DFT results

[r2SCAN+rVV10] free-standing rock-salt (Fm-3m) MgO(100) slab with 5 cation layers, before adsorption (remark: not checked against measurements): ⟨dM–O⟩ for surface μ_5-O = 2.10 angstrom, average Bader charge of 5-fold coordinated surface O = -1.68 e